DFT results

With DFT (r2SCAN), we obtain for orthorhombic Sc2 Se1 Zr1 (space group No. 63) a bare conduction-electron plasma energy E$_{p}$ of 3.21 eV, a lowest principal unscreened plasma frequency of 1.65 eV, a lowest volume plasmon energy E$_{p}$ of 6.64 eV, a percentage of solar radiation absorbed by an opaque slab of 49 %, a luminous transmittance of a 10 nm thick film of 26 % and a width of the photon-energy range with hyperbolic dispersion of 0.00 eV.
Calculations on hexagonal As3 Sr1 Zn3 (space group No. 176) with hybrid DFT (HSE06) yield a theoretical E$_{gap}$ of 0.0 eV.
With DFT (r2SCAN), we obtain for Nb12MoSn3 (space group Pmmm) a ΔE$_{f}$ of -0.2 eV/atom.
With r²SCAN + spin-orbit coupling, we obtain for orthorhombic Ag1 Cs1 Se3 Th1 (space group No. 63) a r2SCAN+SOC band gap of 2.38 eV.
With DFT (r2SCAN), we obtain for YAg6Al2 (space group P4/mmm) a real part of the dielectric constant at a wavelength of 633 nm of -14 and an imaginary part of the dielectric constant at a wavelength of 633 nm of 10.
With r²SCAN+rVV10, we obtain for CaSnSe2 (space group P4/nmm) a ∂E$_{g}$/∂p of -54.3 meV/GPa, a theoretical hydrostatic deformation potential of the gap (dE_g/dlnV) of 2.95 eV, a theoretical direct-gap volume deformation potential a$_{V}$ of 2.86 eV and a bulk modulus of 54.3 GPa.
Calculations on La2Pd2Sn (space group P4/mbm) with DFT (r2SCAN) yield a R at λ = 450 nm of 44 %, a R at λ = 550 nm of 41 %, a R at λ = 633 nm of 48 % and a R at λ = 650 nm of 49 %.
With DFT (r2SCAN), we obtain for tetragonal Al1 B2 Hf2 Ru5 (space group No. 127) a theoretical band gap including spin-orbit coupling of 0.00 eV.
Calculations on cubic Ni1 Rh5 Se8 (space group No. 216) with DFT (r2SCAN) yield a R at λ = 450 nm of 46 %, a R at λ = 550 nm of 50 %, a R at λ = 633 nm of 48 % and a R at λ = 650 nm of 48 %.
Calculations on Na2TlAgF6 (space group R3) with DFT (r2SCAN) yield a valence-band hole effective mass within the ab plane of 24 m_0 and a hole mass parallel to the c-axis of 8.3 m_0.
Calculations on rhombohedral Br6 Ca1 In2 Sr1 (space group No. 146) with r²SCAN+rVV10 yield an average QTAIM atomic volume of Sr of 19.4 Å³, an average QTAIM atomic volume of Ca of 13.8 Å³, an average QTAIM atomic volume of In of 34.7 Å³ and an average QTAIM atomic volume of Br of 42.4 Å³.
Calculations on HfTi5N4 (space group C2/m) with DFT (r2SCAN) yield a Hf-5d N(E$_{F}$) per eV per Hf atom of 0.25, a Ti-3d N(E$_{F}$) per eV per Ti atom of 0.87 and a N-2p N(E$_{F}$) per eV per N atom of 0.076.
Calculations on triclinic C$_{17}$H$_{38}$N$_{4}$O$_{3}$ (space group No. 1) with r²SCAN+rVV10 yield a m*$_{h}$ (12° off [011]) of 6.8 m_0 and an effective mass of holes at 12° to the bc-plane normal of 17 m_0.
With r²SCAN+rVV10, we obtain for monoclinic C$_{8}$H$_{14}$N$_{4}$NiO$_{8}$ (space group No. 15) a distance between the nearest oxygen and hydrogen atoms of 0.98 angstrom, a distance between the nearest nitrogen and hydrogen atoms of 1.03 angstrom, a distance between the nearest carbon and hydrogen atoms of 1.08 angstrom, a distance between the nearest carbon and oxygen atoms of 1.26 angstrom, a distance between the nearest carbon and nitrogen atoms of 1.31 angstrom and a distance between the nearest nickel and oxygen atoms of 2.06 angstrom.
Calculations on perovskite YbFeO$_{3}$ with hybrid DFT (HSE06) yield a theoretical E$_{gap}$ of 3.7 eV. Experimentally, YbFeO3 (Pnma) has an optical gap of 2.1 eV (orthorhombic).
With DFT (r2SCAN), we obtain for tetragonal Pd1 Pt1 Sb1 (space group No. 129) a distance between the nearest palladium and antimony atoms of 2.62 angstrom and a distance between the nearest platinum and antimony atoms of 2.74 angstrom.
With r²SCAN+rVV10 shifted to the HSE06 gap, we obtain for trigonal Br9 Ca1 Cs3 Sn2 (space group No. 164) a refractive index at 589 nm (E ⊥ c) of 2.18 and a real part of the refractive index for E ∥ c at 589 nm of 2.17.
With r²SCAN+rVV10, we obtain for orthorhombic Al1 Mn1 Rb1 Te3 (space group No. 63) an average net Bader charge per Rb atom of 0.80 e, an average net Bader charge per Mn atom of 1.04 e, an average net Bader charge per Al atom of 2.00 e and an average net Bader charge per Te atom of -1.28 e.
With r²SCAN+rVV10, we obtain for monoclinic Ag1 Mo6 Te6 (space group No. 12) a 400–700 nm absorption cross section per volume of a sphere in water in the small-particle limit of 7.0 μm²/μm³ and a 700–1350 nm absorption cross section per volume of a sphere in water in the small-particle limit of 2.3 μm²/μm³.
With DFT (r2SCAN), we obtain for V6CrMn2 (space group C2/m) a volume of 13 Å³/atom.
Calculations on rhombohedral Ag1 Au6 (space group No. 148) with DFT (r2SCAN) yield an average net Bader charge per Ag atom of 0.27 e and an average net Bader charge per Au atom of -0.04 e.
With DFT (r2SCAN), we obtain for Sr2Ca3Sn4 (space group P21/c) an average net Bader charge per Sr atom of 1.36 e, an average net Bader charge per Ca atom of 1.35 e and an average net Bader charge per Sn atom of -1.69 e.
Calculations on Z phase (CrNbN) with DFT (r2SCAN) yield a K$_{0}$ of 227 GPa.
Calculations on Ba2Mg2Bi3 (space group C2/m) with r²SCAN+rVV10 shifted to the HSE06 gap yield a static refractive index n(0) of 3.47, a clamped-ion dielectric permittivity ε(∞) of 12.0, an optical constant n at 589 nm of 3.99, a zero-frequency electronic birefringence Δn(0) of 0.313, a birefringence at 589 nm of 0.433 and a direct-transition absorption onset at α = 1 × 10⁴ cm⁻¹ of 0.86 eV.